Calculated properties

[PBEsol on HSE06 geometries] monoclinic O2Zr in No. 14, N–Ta complex (N_O–Ta_Zr), charge +1, spin 1/2, on the O site with 3 Zr at a mean 2.09 Å, about C1 symmetry, nucleus: Ta with 6 O at 1.93 to 2.20 Å and 1 N at 2.03 Å, part of the defect, 2.03 Å from the atom with the most spin (remark: transition-metal guests' couplings missed their lab check; this charge is never the stable one; the PAW potential made test molecules' isotropic parts too large; the isotropic part lacks core polarization): isotropic ¹⁸¹Ta hyperfine coupling a = -66.6 MHz
[transition-state theory on r2SCAN+rVV10 with PBEsol's prefactor] isolated Sb(ads) at step B (triangular microfacet) of Rh(111) (remark: this method missed its lab check on barriers; the slab's magnetism may be an artefact): rate per path of hopping on the terrace (25 °C) = 1.2e+08 s⁻¹, rate per path of hopping on the terrace (100 °C) = 8.3e+08 s⁻¹, rate per path of hopping on the terrace (250 °C) = 7.8e+09 s⁻¹, rate per path of hopping on the terrace (400 °C) = 2.7e+10 s⁻¹
[HSE06 on r2SCAN geometries] amorphous oxide of In and Ga in the atomic ratio 2:1, Ga atom (with a share of the trapped electrons; neighbours O at 1.82, 1.86, 1.92 and 1.94 Å; nearest metal In at 3.01 Å; 1.99 Å from the defect) at an O vacancy (charge 0; the missing O was bonded to 1 In and 2 Ga; nearest metals Ga at 1.7 Å, Ga at 2.0 Å, In at 2.4 Å, In at 2.9 Å and Ga at 3.7 Å) (remark: such values missed their lab check; a learned potential made the glass; it may ionize in a larger cell): quadrupole coupling C_Q of ⁷¹Ga = 14.9 MHz, field-gradient asymmetry η = 0.83
[ωB97M-V/SMD//B3LYP-D4] third transition state in the aqueous cleavage of the In-O bond of In(OH)2(H2O)-OZn(OH)(H2O)2 (a cluster model of an oxide of In, Ga, Zn or Sn, such as IGZO or ITO) by F⁻, 3 further explicit waters, etchant at 1 mol/L, a path on which the metal first binds the new group; at this point: In-O breaks: In-O Wiberg bond order (bond to the leaving group) = 0.06, intrinsic atomic orbital charge on the central In = 1.54 e, intrinsic atomic orbital charge on the leaving O = -0.85 e
[ωB97X-D3(BJ)] reaction of VCl4 with SiH2Cl2 to form V(SiHCl2)Cl3 and HCl in the gas phase: V-Si distance (new bond in the first product) = 2.42 Å, V-Si Mayer bond order (new bond in the first product) = 0.90, Hirshfeld charge on the V in the first product = 0.27 e, H-Cl distance (new bond in the second product) = 1.28 Å, H-Cl Mayer bond order (new bond in the second product) = 0.99
[DFT-HSE06] alpha-quartz GeO2, Al dopant on a Ge site, charge +1, spin 1, about C2 symmetry, nucleus: O with 1 Al at 1.84 Å and 1 Ge at 1.86 Å, with the most spin, mean of 2 alike: net p spin on the atom (in its PAW sphere) = 0.690 electrons
[r2SCAN on r2SCAN+rVV10 geometries] low-cristobalite SiO2 (101) facet terminated by single silanols at 4.9/nm², O atom (in C3H9O4Si; bonded to O and Si) of the adsorbed product of the step O-SiHMe(OEt)* + O3 → O-SiH(OEt)(OOOMe)* (earlier: SiHMe(OEt)2 binds at O-H and loses OEt as EtOH), coverage 0.61 per nm² (remark: the product may have lower forms; less sure, as electrons probably drifted into a level that the hole pulls down): Bader charge of O (with the core hole, counting its charge) = -0.49 e, adsorbate's gain of Bader electrons with the core hole (which overstates the charge transfer) = 0.08
[r2SCAN with a full core hole] a-InGaZnO4 obtained at a quenching rate of 270 K ps⁻¹, O atom (of those within 4 Å) whose 1s level changes most at an O vacancy (charge +2) (remark: such values missed their lab check; a learned potential made the glass; some sites aren't minima in HSE06; some sites include a lasting rearrangement of the glass): onset of the O K-edge absorption (where the cross-section reaches 0.25 Mb, with 1 eV broadening, calibrated to ZnO's measured peak, mean over 34 sites) = 531.92 eV, onset of the O K-edge absorption (where the cross-section reaches 0.25 Mb, with 1 eV broadening, calibrated to ZnO's measured peak, lowest of 34 sites) = 530.27 eV, onset of the O K-edge absorption (where the cross-section reaches 0.25 Mb, with 1 eV broadening, calibrated to ZnO's measured peak, highest of 34 sites) = 532.72 eV, scatter (1σ) of the onset of the O K-edge absorption (over 34 sites) = 0.66 eV, onset of the O K-edge absorption (where the cross-section reaches 0.25 Mb, with 1 eV broadening, calibrated to ZnO's measured peak, mean over the 4 sites where it's bonded to 2 In and 1 Ga) = 531.30 eV, onset of the O K-edge absorption (where the cross-section reaches 0.25 Mb, with 1 eV broadening, calibrated to ZnO's measured peak, mean over the 3 sites where it's bonded to 2 In and 2 Zn) = 531.83 eV